Formula	Space group	Method	Formation energy [eV/atom]	observed
tetragonal CuMg30MnO32	P4/mmm, tetragonal	r2SCAN+U	-2.93	-
rhombohedral Cs3La3US8	R-3m, rhombohedral	r2SCAN+rVV10	-2.11	-
tetragonal YCoRuP2	I-4m2, tetragonal	r2SCAN meta-GGA	-1.02	-
hexagonal CaZnGa	P63/mmc, hexagonal	r2SCAN meta-GGA	-0.47	-
Y2MoRu5B2	P4/mbm	r2SCAN meta-GGA	-0.43	-
tetragonal ZnH2Cl2	P42/mmc, tetragonal	r2SCAN+rVV10	-0.85	-
triclinic C8H8Cu2Mo4N4O13	P-1, triclinic	r2SCAN+rVV10	-0.86	-
C12H10O16Tb2	P-1	r2SCAN+rVV10	-1.29	-
cubic Ca3NTe	Pm-3m, cubic	r2SCAN meta-GGA	-1.20	-
orthorhombic HfTiZn4	Pmmm, orthorhombic	r2SCAN meta-GGA	-0.24	-
AgSbSe2	C2/c	r2SCAN+rVV10	-0.23	AgSbSe2 (Fm-3m): formation enthalpy -91 kJ/mol (298 K, EMF)
tetragonal CaSc2Pt3	P4/mmm, tetragonal	r2SCAN meta-GGA	-1.22	-
hexagonal Ti4AuInN2	P-6m2, hexagonal	r2SCAN meta-GGA	-1.22	-
monoclinic SrPb2I6	C2/m, monoclinic	r2SCAN+rVV10	-1.13	-
tetragonal Nb5In2Ga	I4/mcm, tetragonal	r2SCAN meta-GGA	-0.17	-
Zr2PdCu3In2	P-4m2	r2SCAN meta-GGA	-0.41	-